DFT results

Calculations on Ca6Ga2O (Fm-3m) with PBEsol yield a lowest optical phonon frequency at Γ (imaginary shown as negative) of -67.42 cm-1.

Calculations on Pd7Sn (Fm-3m) with MACE-MPA-0 (machine-learned potential) yield a lowest optical phonon frequency at Γ (imaginary shown as negative) of 65.58 cm-1.

Calculations on URh5Al2 (I4/mmm) with MACE-MPA-0 (machine-learned potential) yield a lowest optical phonon frequency at Γ (imaginary shown as negative) of 77.74 cm-1.

Calculations on CaYPt2Ga (Imm2) with PBEsol yield a lowest optical phonon frequency at Γ (imaginary shown as negative) of 83.92 cm-1.

With SG4, we obtain for AgCuCoSn (Pmmm) (+4.5% shear strain between [010] and [100]) a lowest optical phonon frequency at Γ (imaginary shown as negative) of 80.91 cm-1.

With PET-OMAD-S (machine-learned potential), we obtain for CaZn3Se3Te (R3m) a lowest optical phonon frequency at Γ (imaginary shown as negative) of 14.31 cm-1.

Calculations on FeC6Ge2N6 (P-3) with r2SCAN+rVV10 yield a lowest optical phonon frequency at Γ (imaginary shown as negative) of -33.21 cm-1.

Calculations on CoNi12Li3 (P4/mmm) with PET-OMat-S (machine-learned potential) yield a lowest optical phonon frequency at Γ (imaginary shown as negative) of 81.24 cm-1.

With rVV10, we obtain for C9H10As2 (P2_1) a lowest optical phonon frequency at Γ (imaginary shown as negative) of 21.73 cm-1.

With MACE-MPA-0 (machine-learned potential), we obtain for Ca2YSbO6 (Fm-3m) a lowest optical phonon frequency at Γ (imaginary shown as negative) of -225.7 cm-1.

Calculations on NaGeP (R3m) with PBEsol yield a lowest optical phonon frequency at Γ (imaginary shown as negative) of 104.8 cm-1.

Calculations on C34H28N4 (C2/m) with HSE06+D3(BJ) yield a lowest optical phonon frequency at Γ (imaginary shown as negative) of 30.52 cm-1.

With BEEF-vdW, we obtain for CoCuAl2 (P4/mmm) a lowest optical phonon frequency at Γ (imaginary shown as negative) of 150.9 cm-1.

Calculations on Sr4Ga6O12S (I-43m) with PBEsol yield a lowest optical phonon frequency at Γ (imaginary shown as negative) of -38.45 cm-1, a one-third of the trace of the high-frequency dielectric tensor of 3.104, a mean long-wavelength refractive index of 1.762 and a linear birefringence (e-ray index minus o-ray index) of 0.000.

With PBEsol, we obtain for PdCu15 (P-6m2) a lowest optical phonon frequency at Γ (imaginary shown as negative) of 74.31 cm-1.

With EAM (force field), we obtain for Co2PtPd8 (C2/m) a lowest optical phonon frequency at Γ (imaginary shown as negative) of 91.13 cm-1.

With r2SCAN, we obtain for SrLaAlO4 (I4mm) a lowest optical phonon frequency at Γ (imaginary shown as negative) of 122.7 cm-1, a one-third of the trace of the high-frequency dielectric tensor of 4.008, a mean long-wavelength refractive index of 2.002 and a linear birefringence (e-ray index minus o-ray index) of 0.017. When SrLaAlO4 (I4/mmm) is measured, the refractive index is 1.9865 (at 589 nm, greatest principal value). When SrLaAlO4 (tetragonal, I4/mmm) is measured, the electronic permittivity is 4.2 (along a, infrared reflectance).

Calculations on TaNbPt (Fmmm) with SevenNet-l3i5 (machine-learned potential) (remark: doubtful: it relaxed to a cell whose proportions differ from the given one's by over 8%) yield a lowest optical phonon frequency at Γ (imaginary shown as negative) of 21.86 cm-1.

Calculations on CrFe5Tl2 (I4/mmm) with PET-OMat-S (machine-learned potential) yield a lowest optical phonon frequency at Γ (imaginary shown as negative) of 48.78 cm-1.

Calculations on MnNi3Al2 (P4/mmm) with SevenNet-l3i5 (machine-learned potential) yield a lowest optical phonon frequency at Γ (imaginary shown as negative) of 97.67 cm-1.

Calculations on HgBi2O4 (C2/m) with MACE-MPA-0 (machine-learned potential) yield a lowest optical phonon frequency at Γ (imaginary shown as negative) of 42.87 cm-1.

With BLYP, we obtain for TiMnIrSn (F-43m) a lowest optical phonon frequency at Γ (imaginary shown as negative) of 166.6 cm-1.

Calculations on Nb2Hf2S7Te (Pm) with rVV10 yield a lowest optical phonon frequency at Γ (imaginary shown as negative) of 18.20 cm-1.

Calculations on PtNiCuAl (Pmmm) with optPBE-vdW yield a lowest optical phonon frequency at Γ (imaginary shown as negative) of 115.2 cm-1.